Computed values

H interstitial in amorphous In-Ga-Zn-O (In:Ga:Zn = 1:4:1), 174-atom supercell, sample 7 by HISS (remark: a learned potential made the glass; not checked against measurements) => depth of the (+1/-1) level below the conduction band edge with each charge state at its most stable site and only the hydride counted at -1 -0.01 eV, CTL (+1/-1) depth from the CBM, most stable site at each charge -0.01 eV
a-In-Zn-O (In:Zn = 5:1) containing an H_i defect, 174-atom supercell, sample 2 by DD-PBE0 (remark: a learned potential made the glass; not checked against measurements) => depth of the (+1/-1) level below the conduction band edge with each charge state at its most stable site and only the hydride counted at -1 -1.13 eV, CTL (+1/-1) depth from the CBM, most stable site at each charge -0.78 eV
Cl_O in amorphous Ga-Zn oxide (Ga:Zn = 1:1), O site originally coordinated by two Ga at 1.92 and 1.96 Å and two Zn at 2.00 and 2.21 Å by DD-PBE0 (remark: a learned potential made the glass; not checked against measurements; one site in one model; the ion has left its site, so it's more like an interstitial near a neutral vacancy; includes a lasting rearrangement of the glass) => (+1/-1) thermodynamic transition level below the conduction band edge 0.31 eV
N on O's site in amorphous In-Ga oxide (In:Ga = 1:2), mean over 4 sites with 2 In + 1 Ga around the replaced O by HSE06 (remark: a learned potential made the glass; not checked against measurements, and a related check on crystals missed; the RPA puts such levels lower in energy) => (+1/-1) thermodynamic transition level below the conduction band edge 1.07 eV
interstitial H in amorphous InGaZnO4, 168-atom sample no. 3 by HSE06 (remark: a learned potential made the glass; not checked against measurements; the RPA puts such levels lower in energy) => depth of the (+1/-1) level below the conduction band edge with each charge state at its most stable site and only the hydride counted at -1 -0.93 eV, CTL (+1/-1) depth from the CBM, most stable site at each charge -0.51 eV
an O vacancy in amorphous In-Zn oxide (In:Zn = 2:1), mean over samples by HSE06 (remark: a learned potential made the glass; not checked against measurements; the RPA puts such levels lower in energy; some of its traps are shallow in r2SCAN, and may ionise in a larger cell) => CTL (+2/0) depth from the CBM, most stable site at each charge -0.54 eV
N on O's site in amorphous In-Ga-Zn oxide (In:Ga:Zn = 4:2:3), at an O site originally bonded to Ga at 1.82 Å, Zn at 1.97 Å, Zn at 2.02 Å, In at 2.26 Å by HISS (remark: a learned potential made the glass; not checked against measurements, and a related check on crystals missed; one site in one model) => (+1/-1) thermodynamic transition level below the conduction band edge 1.34 eV, (+1/-1) thermodynamic transition level above the valence band edge 1.71 eV
interstitial O in amorphous In-Zn oxide (In:Zn = 1:3), at a site where it rests at charge 0 as a peroxide ion, with O bonded to Zn at 2.08 Å, In at 2.27 Å, and O bonded to Zn at 2.02 Å, Zn at 2.02 Å, Zn at 2.05 Å by r²SCAN (remark: a learned potential made the glass; not checked against measurements, and a related check on crystals missed; a single hole may be bound too weakly; one site in one model; includes a lasting rearrangement of the glass) => (0/-1) thermodynamic transition level below the conduction band edge 0.15 eV, (-1/-2) thermodynamic transition level below the conduction band edge 0.73 eV, (0/-1) thermodynamic transition level above the valence band edge 0.69 eV, (-1/-2) thermodynamic transition level above the valence band edge 0.10 eV
an O vacancy holding one H in amorphous In-Ga-Zn oxide (In:Ga:Zn = 3:2:1), mean over sites by DD-PBE0 (remark: a learned potential made the glass; not checked against measurements; leaves out sites that trap nothing, so probably too deep for the whole film; some of its traps are shallow in r2SCAN, and may ionise in a larger cell) => (+1/-1) thermodynamic transition level below the conduction band edge -0.39 eV, position of the +1/-1 charge-state transition below the conduction band bottom, once each charge state has taken any downhill hop -0.46 eV
an O vacancy in amorphous In-Ga-Zn oxide (In:Ga:Zn = 1:1:2), 162-atom sample no. 3 by HSE06 (relaxed in HSE06) (remark: a learned potential made the glass; not checked against measurements; the RPA puts such levels lower in energy) => CTL (+2/0) depth from the CBM, most stable site at each charge -0.19 eV
N_O in amorphous In-Ga-Zn-O (In:Ga:Zn = 2:1:1), oxygen position formerly bound to one zinc (1.98 Å) and three indium atoms (2.07, 2.15, 2.28 Å) by r²SCAN (remark: a learned potential made the glass; not checked against measurements, and a related check on crystals missed; the RPA puts such levels lower in energy; one site in one model) => (+1/-1) thermodynamic transition level below the conduction band edge 0.40 eV
F_O in amorphous In-Ga-Zn-O (In:Ga:Zn = 2:2:1), O site, first coordination shell in the undefected structure: 3 In at 2.05, 2.13, 2.16 Å by HISS (remark: a learned potential made the glass; not checked against measurements; one site in one model) => (+1/-1) thermodynamic transition level below the conduction band edge 0.01 eV
an O vacancy in amorphous In-Ga-Zn oxide (In:Ga:Zn = 5:1:3), mean over 3 sites with 4 In around the O site by HSE06 (remark: a learned potential made the glass; not checked against measurements; the RPA puts such levels lower in energy; leaves out sites that trap nothing; some of its traps are shallow in r2SCAN, and may ionise in a larger cell) => (+2/0) thermodynamic transition level below the conduction band edge -0.42 eV, position of the +2/0 charge-state transition below the conduction band bottom, once each charge state has taken any downhill hop -0.30 eV, +2/0 charge transition level below the conduction-band edge, without any site change between charge states 0.03 eV
F_O in amorphous In-Ga oxide (In:Ga = 1:5), O site, d(Ga–O) = 1.84, 1.87 Å and d(In–O) = 2.09 Å in the defect-free cell by DD-PBE0 (remark: a learned potential made the glass; not checked against measurements; one site in one model; includes a lasting rearrangement of the glass) => (+1/-1) thermodynamic transition level below the conduction band edge 0.16 eV
interstitial O₂ in an amorphous In–Ga–Zn oxide with atomic ratio In:Ga:Zn = 1:3:6, void-adjacent site, q = 0 geometry: triplet O₂, d(O–Zn) = 2.32 Å, no metal bond on the second O by HSE06 (remark: a learned potential made the glass; not checked against measurements, and a related check on crystals missed; one site in one model) => (0/-1) thermodynamic transition level below the conduction band edge 1.17 eV
interstitial H in amorphous In-Ga-Zn oxide (In:Ga:Zn = 2:1:3), 162-atom sample no. 5 by HSE06 (remark: a learned potential made the glass; not checked against measurements; the RPA puts such levels lower in energy) => depth of the (+1/-1) level below the conduction band edge with each charge state at its most stable site and only the hydride counted at -1 -0.96 eV, CTL (+1/-1) depth from the CBM, most stable site at each charge -0.86 eV
N_O in amorphous In-Ga oxide (In:Ga = 3:1), oxygen position formerly bound to one gallium (2.01 Å) and three indium atoms (2.07, 2.08, 2.28 Å) by DD-PBE0 (remark: a learned potential made the glass; not checked against measurements, and a related check on crystals missed; one site in one model) => (+1/-1) thermodynamic transition level below the conduction band edge 0.93 eV, (+1/-1) thermodynamic transition level above the valence band edge 2.02 eV
vacant O site in amorphous Ga–Zn oxide (Ga:Zn = 5:1), 174-atom supercell, sample 1 by DD-PBE0 (remark: a learned potential made the glass; not checked against measurements; corrected for the glass's own relaxation) => CTL (+2/0) depth from the CBM, most stable site at each charge 0.74 eV
N_O in amorphous Ga-Zn oxide (Ga:Zn = 1:5), O site, d(Ga–O) = 1.80, 1.82 Å and d(Zn–O) = 1.96 Å in the defect-free cell by HSE06 (remark: a learned potential made the glass; not checked against measurements, and a related check on crystals missed; a single hole may be bound too weakly; one site in one model) => (0/-1) thermodynamic transition level below the conduction band edge 0.68 eV, (0/-1) thermodynamic transition level above the valence band edge 1.90 eV
O interstitial in amorphous In-Ga-Zn-O (In:Ga:Zn = 4:1:1), peroxide dumbbell when relaxed at charge 0, O–In 2.12/2.29 Å at one end, O–Ga 2.07 Å and O–In 2.17/2.49 Å at the other by DD-PBE0 (remark: a learned potential made the glass; not checked against measurements, and a related check on crystals missed; one site in one model; includes a lasting rearrangement of the glass) => (0/-2) thermodynamic transition level below the conduction band edge 1.16 eV, (0/-2) thermodynamic transition level above the valence band edge 1.82 eV
F_O in amorphous In-Zn oxide (In:Zn = 1:1), O site, d(Zn–O) = 1.87, 1.95 Å and d(In–O) = 2.03 Å in the defect-free cell by HSE06 (relaxed in HSE06) (remark: a learned potential made the glass; not checked against measurements; one site in one model) => (+1/-1) thermodynamic transition level below the conduction band edge -0.42 eV
interstitial O in amorphous In-Ga-Zn oxide (In:Ga:Zn = 3:1:1), at a site where it rests at charge 0 as a peroxide ion, with O bonded to Ga at 1.89 Å, In at 2.23 Å, and O bonded to Zn at 2.03 Å, In at 2.24 Å by HISS (remark: a learned potential made the glass; not checked against measurements, and a related check on crystals missed; a single hole may be bound too weakly; one site in one model) => (0/-1) thermodynamic transition level below the conduction band edge 0.03 eV, (-1/-2) thermodynamic transition level below the conduction band edge 1.46 eV, (0/-1) thermodynamic transition level above the valence band edge 3.20 eV, (-1/-2) thermodynamic transition level above the valence band edge 1.77 eV
N on O's site in amorphous In-Ga-Zn oxide (In:Ga:Zn = 1:3:2), at an O site originally bonded to Ga at 1.84 Å, Zn at 1.98 Å, Ga at 2.01 Å, Zn at 2.16 Å by HSE06 (remark: a learned potential made the glass; not checked against measurements, and a related check on crystals missed; the RPA puts such levels lower in energy; one site in one model) => (+1/-1) thermodynamic transition level below the conduction band edge 1.04 eV
self-trapped-hole peroxide state (q = +2) in a-In-Ga-Zn-O with In:Ga:Zn = 5:1:6, in a few-Å radius around a VBM O site, initial first shell: 3 Zn at 1.96, 1.98, 2.00 Å and 1 In at 2.15 Å by HISS (remark: a learned potential made the glass; not checked against measurements, and a related check on crystals missed; one site in one model) => (+2/0) thermodynamic transition level below the conduction band edge 1.85 eV, (+2/0) thermodynamic transition level above the valence band edge 1.27 eV